DFT results

At the r²SCAN+D3(BJ)-ATM level, the (010) Li<sub>2</sub>NbO<sub>3</sub> surface (space group C2/m) (slab thickness = 13.2 Å) shows a CBM depth below vacuum of 3.03 eV.

According to r²SCAN+D3(BJ), a 2D sheet of ordered Hf<sub>0.6</sub>Ti<sub>0.4</sub>S<sub>2</sub> (space group C2/m) (2L) has a CBM depth below vacuum of 5.69 eV.

At the DFT-r2SCAN level, the (110) surface of K2Pd2CoS4 (space group Fmmm) (5.3 Å film) shows a CBM depth below vacuum of 2.96 eV.

According to DFT-PBEsol, the (010) K<sub>2</sub>BC<sub>3</sub>N<sub>3</sub> surface (space group Fdd2) (slab thickness = 10.0 Å) has a CBM depth below vacuum of 1.55 eV.

According to DFT-PBEsol, the (110) tantalum(III) nitride surface (space group I4<sub>1</sub>md) (slab thickness = 17.4 Å) has a CBM depth below vacuum of 2.81 eV.

According to DFT (LDA), the (001) SnZnO<sub>2</sub> surface (space group P-1) (slab thickness = 22.2 Å) has a CBM depth below vacuum of 4.06 eV.

According to DFT (LDA), the (010) Pb<sub>5</sub>HgTe<sub>6</sub> surface (space group C2/m) (slab thickness = 20.3 Å) has a CBM depth below vacuum of 4.79 eV.

According to DFT-PBEsol, the (010) ThZrTiO<sub>6</sub> surface (space group Cm) (slab thickness = 5.8 Å) has a CBM depth below vacuum of 2.83 eV.

According to DFT-HSE06, the (010) R-diniobium pentoxide surface (slab thickness = 3.8 Å) has a CBM depth below vacuum of 3.46 eV. In experiments on Nb2O5 (phase not stated), the electron affinity is 4.25 eV (from conduction band minimum versus vacuum).

At the DFT-PBEsol level, the (10-10) Na<sub>3</sub>Ba<sub>3</sub>AsSb<sub>2</sub> surface (space group P-62m) (slab thickness = 21.6 Å) shows a CBM depth below vacuum of 2.34 eV.

According to r²SCAN+D3(BJ), a 2D sheet of mercury dibromide (space group P-3m1) (1-layer-thick film) has a CBM depth below vacuum of 4.74 eV.

At the HSE03 level, the (100) Ag<sub>3</sub>PTe<sub>4</sub> surface (space group Pmn2<sub>1</sub>) (slab thickness = 4.3 Å) shows a CBM depth below vacuum of 3.91 eV.